DFT results

Y2TiGaN (space group No. 123) by DFT (r2SCAN) → volume magnetization μ0M 0.21 T, P(EF) -1 %
HgNiO (space group No. 65) by DFT (r2SCAN) → volume magnetization μ0M 0.33 T, P(EF) -28 %
La3Si4 (space group No. 71) by DFT (r2SCAN) → volume magnetization μ0M 0.042 T, P(EF) -23 %
Fr2ReF7 (space group No. 15) by DFT (r2SCAN) → volume magnetization μ0M 0.12 T